Computed values

Compound & Space group & System & Functional & Remark & Surface energy [J/m²] \\
\hline
RhO2 & Pa-3 & (110) surface, 5.1 Å film & PBEsol & - & 1.96 \\
(110)-oriented Ti$_{2}$CrCo surface & P4/mmm & 4.2-Å-thick slab & MACE-MPA-0 (machine-learned potential) & - & 1.87 \\
HfTiMnRh & P4mm & (110) surface, 10.9 Å film & r²SCAN+rVV10 & doubtful & 2.37 \\
(010)-oriented ordered Mg$_{0.5}$Zn$_{0.5}$Se surface & Pmc2$_{1}$ & 7.1-Å-thick slab & r²SCAN & - & 0.48 \\
(100)-oriented Rb$_{3}$AuSn$_{4}$ surface & Pmmn & 10.6-Å-thick slab & LDA & doubtful: it includes the strain energy of another functional's geometry & 0.36 \\
(001)-oriented Ir$_{2}$Si surface & Pnma & 11.5-Å-thick slab & r²SCAN & - & 2.17 \\
CaNi4Sn6 & I-42m & (100) surface, 10.1 Å film & PBEsol & - & 0.98 \\
(101)-oriented VWSi$_{4}$ surface & P4/mmm & 8.8-Å-thick slab & PBEsol & - & 2.52 \\